Computed values

Within r²SCAN, GaP (F-43m) with Zn on 3.12% of the Ga sites (7.7×10²⁰ cm⁻³) (periodic array of neutral dopants, at the undoped r2SCAN lattice) (remark: not checked against measurements) is found to have a change in the Fermi level's distance below the VBM on including SOC (rigid bands of the undoped host holding as many holes) of 0.026 eV. Within r²SCAN, the P-4m2 phase of GaAlAs2 with cadmium substituted for 6.25% of its aluminum atoms (6.8×10²⁰ dopants per cm³) (ordered alloy supercell, periodic charge-neutral doping, pristine r2SCAN lattice constants) (remark: not checked against measurements) is found to have a change in the Fermi level's distance below the VBM on including SOC (rigid bands of the undoped host holding as many holes) of 0.087 eV.